DFT results

According to PET-OMat-S (machine-learned potential), LiLu$_4$ScS$_8$ in #216 (remark: without LO-TO splitting) has a highest optical phonon frequency at Γ of 335 cm^-1.

According to PBE+U, Co$_2$FeAl$_3$O$_8$ in #166 has an average volume per atom of 10.1 Å3/atom.